amorphous SiO2 with 4.1 OH per 100 Å² of surface, reaction Ru(tmm)(CO)3 → Ru(tmm)(CO)2* + CO (Ru(tmm)(CO)3 = tricarbonyl(trimethylenemethane)ruthenium) at a full inhibitor layer of butylphosphonic acid (bound by BuPO3H2 + OH* → PC4H10O3* + H2O; 3.4 per nm²), cell footprint 1.45 nm², gas pressure set to 10 Pa | transition-state theory on rev-vdW-DF2//r²SCAN+rVV10 (remark: not checked against measurements; from a constrained structure, not a true saddle; one patch of a glass that a learned potential made; the slab has a lower form; with estimated vibrations) | log10 of the forward rate constant from the adsorbed state (s⁻¹) at 250 °C -25.2
amorphous HfO2 with 6.7 OH per 100 Å² of surface, reaction O-H* + HfCp2Me2 → O-Hf(C5H5)Me2* + CpH (HfCp2Me2 = bis(cyclopentadienyl)dimethylhafnium) at a full inhibitor layer of (dimethylamino)trimethylsilane (bound by SiMe3(NMe2) + H* → SiC3H9* + C2H7N; 2.5 per nm²), cell footprint 1.19 nm², gas pressure set to 10 Pa | transition-state theory on optB88-vdW//r²SCAN+rVV10 (remark: not checked against measurements; from a constrained structure, not a true saddle; one patch of a glass that a learned potential made; with estimated vibrations) | log10 of the forward rate constant from the adsorbed state (s⁻¹) at 250 °C -10.1
clean Ru(0001), reaction [C6H15O3Si]* + Hf(MeCp)2Me(OMe) → Me* + [C6H15O3Si]Hf(MeCp)2(OMe)* (Hf(MeCp)2Me(OMe) = methoxo(methyl)bis(methylcyclopentadienyl)hafnium) at a full inhibitor layer of trimethoxy(propyl)silane (bound by Si(nPr)(OMe)3 → SiC6H15O3* + ½ H2; 1.9 per nm²), cell footprint 1.57 nm², gas pressure set to 10 Pa | transition-state theory on rev-vdW-DF2//r²SCAN+rVV10 (remark: not checked against measurements; with estimated vibrations) | log10 of the forward rate constant from the adsorbed state (s⁻¹) at 250 °C -9.4
bare W(110), reaction [C5H7O2]* + MoF6 → F* + [C5H7O2]MoF5* at a full inhibitor layer of acetylacetone (enol) (bound by Hacac → C5H7O2* + ½ H2; 2.7 per nm²), 1.48 nm² cell, gas at 10 Pa | transition-state theory on optB88-vdW//r²SCAN+rVV10 (remark: not checked against measurements; each molecule is taken to wait as the bound ion; from a constrained structure, not a true saddle; its electronic state is in doubt; the adsorbed precursor is ionized, so this holds only at about one per cell; with estimated vibrations) | log10 of the forward rate constant from the adsorbed state (s⁻¹) at 400 °C 2.8
amorphous Si3N4 with 4.3 NH2 and 4.3 NH per nm², reaction OctPO3H2 → C8H18O3P* + H* (by O-H scission, opening one of the surface's Si-N bonds; OctPO3H2 = octylphosphonic acid), 2.33 nm² cell, gas at 10 Pa | transition-state theory on rev-vdW-DF2//r²SCAN+rVV10 (remark: this method missed its lab check on sticking probabilities; a higher saddle may lie on the way; its edge-sharing tetrahedra may be unusually reactive; one patch of a glass that a learned potential made; the slab has a lower form) | log10 of the forward rate constant from the adsorbed state (s⁻¹) at 250 °C 12.1
clean TiN(100) surface, reaction [C5H7O2]* + HfCl4 → Cl* + [C5H7O2]HfCl3* at a full inhibitor layer of acetylacetone (enol) (bound by Hacac → C5H7O2* + ½ H2; 3.4 per nm²), less one molecule per cell,, cell footprint 1.78 nm², gas pressure set to 10 Pa | transition-state theory on rev-vdW-DF2//r²SCAN+rVV10 (remark: not checked against measurements; from a constrained structure, not a true saddle; the top may be a constrained point on the way into the layer; with estimated vibrations) | log10 of the forward rate constant from the adsorbed state (s⁻¹) at 250 °C 12.9
clean Cu(111), reaction HfCp2Me2 → Hf(C5H5)Me2* + C5H5* (HfCp2Me2 = bis(cyclopentadienyl)dimethylhafnium), cell footprint 0.88 nm², gas pressure set to 10 Pa | transition-state theory on rev-vdW-DF2//r²SCAN+rVV10 (remark: this method missed its lab check on sticking probabilities; crowded by its periodic images; with estimated vibrations) | log10 of the forward rate constant from the adsorbed state (s⁻¹) at 250 °C -1.5
clean Mo(110), reaction MoCl5 → MoCl4* + Cl* at a full inhibitor layer of 1-octanethiol (bound by OctSH → C8H17S* + ½ H2; 5.9 per nm²), less one molecule per cell,, cell footprint 1.54 nm², gas pressure set to 10 Pa | transition-state theory on optB88-vdW//r²SCAN+rVV10 (remark: not checked against measurements; each molecule is taken to wait as the bound ion; from a constrained structure, not a true saddle; the adsorbed precursor is ionized, so this holds only at about one per cell; the inhibitors move aside, over an unknown barrier; the reference layer relaxed to a lower form; the top may be a constrained point on the way into the layer; with estimated vibrations) | log10 of the forward rate constant from the adsorbed state (s⁻¹) at 400 °C 4.2
amorphous Al2O3 with 7.2 OH per 100 Å² of surface, reaction C3H9Si* + H2O → C3H10OSi + H* at a full inhibitor layer of (dimethylamino)trimethylsilane (bound by SiMe3(NMe2) + H* → SiC3H9* + C2H7N; 2.7 per nm²), cell footprint 1.11 nm², gas pressure set to 10 Pa | transition-state theory on HSE06-D3(BJ)//r²SCAN+rVV10 (remark: r2SCAN+rVV10 missed its lab check on layers' densities and losses; a higher saddle may lie on the way; a lower path may exist; one patch of a glass that a learned potential made; the slab has a lower form; with estimated vibrations) | log10 of the forward rate constant from the adsorbed state (s⁻¹) at 250 °C -4.1